Computed values

formula & space group & system & theory & remark & result \\
\hline
dimolybdenum carbide & Pbcn, orthorhombic & (100) face, ζ-Fe2N-type structure, axes a < c < b, 18.9 Å slab, relaxed in the 1×1 cell, a cut that shares one atomic plane's atoms between the two sides, with C outermost on both sides, for the Mo atom 1.05 Å below the outermost atom & r2SCAN & - & vertical shift from the bulk lattice site (positive towards the vacuum) -0.14 Å; lateral displacement relative to the bulk-terminated position 0.16 Å; QTAIM atomic charge 0.62 e; minimum Mo-C distance 1.969 Å \\
α-cristobalite SiO$_{2}$(101) slab with 4.9 single Si–OH groups per square nanometer of surface & - & reaction O-Ge(OEt)3* + NH3 → O-Ge(NH2)(OEt)2* + EtOH (co-reactant's ligand exchange; following O-H* + Ge(OEt)4 → O-Ge(OEt)3* + EtOH; the grafted Ge is bonded to one O of the surface), 1.63 nm² cell & rev-vdW-DF2//r²SCAN+rVV10 & r2SCAN+rVV10 missed its lab check on barriers; a higher saddle may lie on the way & ΔE‡ relative to the adsorbed reactants 0.75 eV; energy of the activated complex with the isolated reactants taken as zero 0.04 eV; reverse barrier height measured from the adsorbed product state 0.36 eV; effective barrier with desorption included (largest climb from any state to a later one along the reaction path) 1.22 eV \\